DFT results

According to r2SCAN+SOC, the (110) surface of ScHfRhCo [F-43m] (4.5 Å film) has an electron work function of 3.8 eV.

According to PET-MAD-S 1.6 (machine-learned potential), a Si_Sn center (site 2 of 3) in orthorhombic Sn₃Ge₂ [#22] (site fraction 1/18) has a substitution energy E_sub of 0.2 eV.

According to r2SCAN+SOC, the tetragonal Nb₂VAu(1 1 0) surface [#123] (11.4 Å thick layer) has a calculated energy band gap of 0.0 eV.

At the Stillinger-Weber (force field) level, rhombohedral Cd₃Zn₂S₂Te₃ [#160] (remark: without LO-TO splitting) shows a highest Γ-point phonon frequency of 432 1/cm.